First-principles data

Calculations on SiH₂OCH(CH₃)₂* → CH₃CH(CH₃)O* + SiH₂* on Si-terminated C54-TiSi₂(111) with r2SCAN+rVV10//rev-vdW-DF2 (remark: the same calculation in rev-vdW-DF2 missed its lab check) yield an activation energy from the adsorbed reactant of 0.38 eV.
Calculations on the surface reaction RhH(CO)_ads → RhH_ads + CO_ads over Rh(111) with r2SCAN+rVV10//rev-vdW-DF2 (remark: the same calculation in rev-vdW-DF2 missed its lab check; the slab's lower magnetic state isn't used) yield an activation energy from the adsorbed reactant of 0.36 eV.
With r2SCAN+rVV10//rev-vdW-DF2, we obtain for the reaction Al(CH3)* → Al* + CH3* on Al/Sc-terminated Al3Sc(111) precovered with 9.5 C per nm² (1.16 nm² cell) (remark: the same calculation in rev-vdW-DF2 missed its lab check on clean surfaces' barriers; the surface itself rearranges; the layer rearranges into a higher form than its reference, and a lower one may exist; the layer has a lower arrangement that the search missed; the barrier may be far too high, as the path may not begin at the reactant's lowest pose; may include a further rebuilding of the surface; the top lies below the separated reactants or products) an activation energy from the adsorbed reactant of 0.77 eV.
Calculations on detachment of acac from BH₂ in BH₂OC(CH₃)(CHC(CH₃)(O))* on Ru(101̄1), with both fragments remaining adsorbed (acac: acetylacetonate) with rev-vdW-DF2 (remark: this method missed its lab check) yield an activation energy from the adsorbed reactant of 0.78 eV and a transition-state energy relative to the gas-phase reactant of -2.13 eV.
Calculations on the dissociation of adsorbed CH₃CHCH into adsorbed CH₃CCH and H on the Al/Co-terminated CoAl(110) surface with rev-vdW-DF2 (remark: this method missed its lab check) yield an activation energy from the adsorbed reactant of 0.55 eV.
Calculations on the reaction Al(acac)* → Al* + acac* on Al/Ir-terminated IrAl(110) (acac: acetylacetonate) with r2SCAN+rVV10//rev-vdW-DF2 (remark: the same calculation in rev-vdW-DF2 missed its lab check) yield an activation energy from the adsorbed reactant of 2.70 eV.
Calculations on Rh(C₂H₅)F(ads) → RhF(ads) + C₂H₅(ads) on mixed-terminated (Al/Rh) RhAl(110) with RPBE//rev-vdW-DF2 (remark: further bonds break past the saddle) yield an activation energy from the adsorbed reactant of 0.85 eV.
With r2SCAN+rVV10//rev-vdW-DF2, we obtain for the reaction C2* → 2 C* on Mo(110) precovered with 10.7 O per nm² (1.12 nm² cell) (remark: the same calculation in rev-vdW-DF2 missed its lab check on clean surfaces' barriers; the layer rearranges into a higher form than its reference, and a lower one may exist; the layer has a lower arrangement that the search missed) an activation energy from the adsorbed reactant of 0.84 eV.
With RPBE//rev-vdW-DF2, we obtain for the reaction CH3N(CH3)CH2CH(CH2)O* → CH3N(CH3)CH2CHCH2* + O* on Al-terminated θ-CuAl2(001) (remark: the surface itself rearranges) an activation energy from the adsorbed reactant of 0.39 eV.
With optB88-vdW//rev-vdW-DF2, we obtain for the reaction Al(CH₃)₃Br* → Al(CH₃)₂Br* + CH₃* on Al-terminated γ-TiAl(110) (remark: the same calculation in rev-vdW-DF2 missed its lab check) an activation energy from the adsorbed reactant of 0.69 eV.
Calculations on the loss of one H atom from adsorbed CCHCH₂CHCCH₂CH₂CO to the Ir(111) surface, leaving CCHCH₂CHCCHCH₂CO* and H* with rev-vdW-DF2 (remark: this method missed its lab check) yield an activation energy from the adsorbed reactant of 0.97 eV.
With rev-vdW-DF2, we obtain for the reaction cyclo[CH2CH2CH2CH2CH2]* → cyclo[CH2CH2CH2CH2CH]* + H* on Si-terminated TiSi(210) (axes b < c < a) (remark: this method missed its lab check) an activation energy from the adsorbed reactant of 0.94 eV and a transition-state energy relative to the gas-phase reactant of 0.40 eV.
Calculations on the surface step SiH₂F₂(ads) → SiHF₂(ads) + H(ads) on CsCl-structured RuSi(110) with mixed Ru/Si termination with rev-vdW-DF2 (remark: this method missed its lab check; it probably has a faster way to split) yield an activation energy from the adsorbed reactant of 0.36 eV and a transition-state energy relative to the gas-phase reactant of -1.25 eV.
With optB88-vdW//rev-vdW-DF2, we obtain for Ni(CH₃N(CH₃)CH₂CHN(CH₃)CH₃)* → Ni* + CH₃N(CH₃)CH₂CHN(CH₃)CH₃* on NiAl(110) (mixed Al/Ni termination) (remark: the same calculation in rev-vdW-DF2 missed its lab check; the saddle has no imaginary mode on a rigid slab; DFT didn't follow the whole path) an activation energy from the adsorbed reactant of 1.21 eV.
With r2SCAN+rVV10//rev-vdW-DF2, we obtain for the reaction Al(Me-amd)(CH3)2* → Al(Me-amd)(CH3)* + CH3* on Co(0001) (Me-amd: N,N'-dimethylacetamidinate) (remark: the same calculation in rev-vdW-DF2 missed its lab check; an earlier saddle may be higher; only an estimate, as no saddle converged) an activation energy from the adsorbed reactant of 0.54 eV and a transition-state energy relative to the gas-phase reactant of -1.36 eV.
With rev-vdW-DF2, we obtain for Ti(HCl)(NH)(ads) → Ti(NH)(ads) + HCl(ads) on mixed-terminated (N/Ti) TiN(100) (remark: this method missed its lab check; freeing the products takes more than this barrier; only an estimate, as no saddle converged; a reactant or product has no intact minimum; further bonds break past the saddle) an activation energy from the adsorbed reactant of 0.32 eV.
With RPBE//rev-vdW-DF2, we obtain for cyclo[CH₂CH₂CH₂CH₂CH]* → cyclo[CH₂CH₂CH₂CHCH]* + H* on the Si-terminated (110) surface of Mo₃Si an activation energy from the adsorbed reactant of 1.21 eV.
Calculations on H loss from adsorbed CH₂NCH₂ to give CH₂NCH* and H* on β-Mo₂N(001) with Mo/N termination with optB88-vdW//rev-vdW-DF2 (remark: the same calculation in rev-vdW-DF2 missed its lab check; the program warned about an electronic state) yield an activation energy from the adsorbed reactant of 0.47 eV.
With RPBE//rev-vdW-DF2, we obtain for surface decomposition of CH₂CH* to C₂H₂* + H* on the Si termination of CoSi₂(111) an activation energy from the adsorbed reactant of 1.07 eV.
Calculations on the reaction Ta(NH)* → Ta* + NH* on N-terminated ε-TaN(10-11) with rev-vdW-DF2 (remark: this method missed its lab check; the saddle has no imaginary mode on a rigid slab; the barrier may be far too high, as the path may not begin at the reactant's lowest pose) yield an activation energy from the adsorbed reactant of 1.07 eV.
Calculations on the elementary step SiH₂N(CH₃)₂* + * → N(CH₃)₂* + SiH₂* on tetragonal MoSi₂(112) with Si termination with rev-vdW-DF2 (remark: this method missed its lab check) yield an activation energy from the adsorbed reactant of 0.43 eV.
With r2SCAN+rVV10//rev-vdW-DF2, we obtain for surface decomposition of AlHBr₂* to AlBr₂* + H* on the Al termination of Al₃Ti(110) (remark: the same calculation in rev-vdW-DF2 missed its lab check) an activation energy from the adsorbed reactant of 0.44 eV and a transition-state energy relative to the gas-phase reactant of -1.84 eV.
Calculations on the reaction Ta(CO)4* → Ta(CO)3* + CO* on Si-terminated TaSi2(10-12) with RPBE//rev-vdW-DF2 (remark: the surface itself rearranges; the barrier may be too low, as DFT didn't follow the whole path; the top lies below the separated reactants or products) yield an activation energy from the adsorbed reactant of -0.02 eV.
Calculations on the loss of one H atom from adsorbed CH₃CH(CH)NCHCNC(CH₂)CH₂ to the Ni(111) surface, leaving CH₃CH(C)NCHCNC(CH₂)CH₂* and H* with rev-vdW-DF2 (remark: this method missed its lab check) yield an activation energy from the adsorbed reactant of 0.58 eV.